{"formula": "Ni2ZrSn", "sg": "Fm-3m", "xc": "r2SCAN", "heat of formation [eV atom⁻¹]": -0.49}
{"formula": "AlY3Ge2", "sg": "Pnma", "xc": "r2SCAN", "heat of formation [eV atom⁻¹]": -0.81}
{"formula": "SnRu6Ti5", "sg": "Immm", "xc": "r2SCAN", "heat of formation [eV atom⁻¹]": -0.77}
{"formula": "erbium disilicide", "sg": "Cmcm", "xc": "r2SCAN", "heat of formation [eV atom⁻¹]": -0.52}
{"formula": "AlCuCoV", "sg": "F-43m", "xc": "r2SCAN", "heat of formation [eV atom⁻¹]": -0.22}
{"formula": "Li3Mn2CrO6", "sg": "C2/m", "xc": "r²SCAN+U", "heat of formation [eV atom⁻¹]": -2.21}
{"formula": "FeSrTeO6", "sg": "P-31c", "xc": "r²SCAN+U", "heat of formation [eV atom⁻¹]": -1.83}
{"formula": "Ru3W", "sg": "Imm2", "xc": "r2SCAN", "heat of formation [eV atom⁻¹]": -0.01}
{"formula": "C8H6ClNO2", "sg": "P212121", "xc": "r²SCAN+rVV10", "heat of formation [eV atom⁻¹]": -0.25}
{"formula": "dizirconium carbide", "sg": "R-3m", "xc": "r2SCAN", "heat of formation [eV atom⁻¹]": -0.72}
{"formula": "Ca3RhC3N3", "sg": "P63/m", "xc": "r2SCAN", "heat of formation [eV atom⁻¹]": -0.72}
{"formula": "Ag2RbAsO4", "sg": "I-42m", "xc": "r2SCAN", "heat of formation [eV atom⁻¹]": -1.14}